- orthorhombic ThAs$_{2}$(101) surface (#62): r2SCAN+rVV10 work function 3.7 eV
- tetragonal GeAs(110) surface: r2SCAN+rVV10 work function 4.5 eV
- ZnAl8As9 (Imm2), (100) surface: r2SCAN work function 5.6 eV
- tetragonal Nb$_{3}$B$_{2}$(201) surface (#127): PBE work function 4.2 eV; vs expt.: Nb3B2 (P4/mbm): work function 3.3 eV (thermionic emission)
- orthorhombic YPb$_{2}$(130) surface (#63): PBE work function 3.6 eV
- trigonal Cu$_{3}$ZnTe$_{4}$(0001) surface (#164): PBE work function 5.0 eV
- orthorhombic LaHfRh$_{2}$(010) surface (#63): r2SCAN+rVV10 work function 2.6 eV
- cubic Pa$_{3}$Ta(221) surface (#221): PBE work function 3.3 eV
- Zr₂HgPbN (P3̄m1, No. 164), (0001)-oriented surface: r2SCAN work function 4.7 eV
- trigonal PtAg$_{2}$(01$\bar{1}$2) surface (#164): r2SCAN work function 4.5 eV
- tetragonal CuZnS$_{2}$(114) surface (#115): r2SCAN work function 6.0 eV
- Pt5ZnP (P4/mmm), (112) surface: r2SCAN work function 5.3 eV